formula	symmetry	case	theory	share of the lattice thermal conductivity that is tunnelling between modes at 300 K by the Boltzmann equation in a learned potential [%]	share of the heat-carrying phonons' scattering that is by four-phonon collisions at 300 K by the Boltzmann equation in a learned potential [%]	free path beyond which half of the heat is carried at 300 K by the Boltzmann equation in a learned potential [nm]	lattice thermal conductivity along a at 300 K by the Boltzmann equation in a learned potential [W/(m K)]	lattice thermal conductivity along b at 300 K by the Boltzmann equation in a learned potential [W/(m K)]	lattice thermal conductivity along c at 300 K by the Boltzmann equation in a learned potential [W/(m K)]
CaGe3Te4	R3m	temperature: 300	Boltzmann equation in PET-MAD, on a structure that the potential relaxed and DFT didn't	7.20	13.6	15.1	2.82	2.82	2.37
Ga3Al9O17	Cm	temperature: 300	Boltzmann equation in PET-MAD, on a structure that the potential relaxed and DFT didn't	19.96	6.1	8.8	4.84	4.37	1.67
Au2InGaTe4	I222	temperature: 300	Boltzmann equation in PET-MAD, on a structure that the potential relaxed and DFT didn't	5.34	15.8	26.2	1.60	0.31	1.30
ruthenium ditelluride (RuTe2)	P-31m	temperature: 300	Boltzmann equation in PET-MAD, on a structure that the potential relaxed and DFT didn't	1.97	6.7	38.1	6.55	6.55	8.08